DFT results

Compound & Case & Theory & Wiberg index of the scissile In–As bond to the leaving group & net atomic charge of the indium centre from intrinsic atomic orbitals [e] & Leaving As atom charge (IAO) [e] & Highest occupied orbital eigenvalue ε_H [eV] & Lowest unoccupied MO energy (orbital may be spatially diffuse) [eV] \\
\hline
aqueous species In(OH)2(H2O)–AsH2 & unreacted, with the bond to be attacked shown as a dash & ωB97M-V/SMD//B3LYP-D4 & 0.94 & 1.33 & -0.16 & -8.872 & 0.272 \\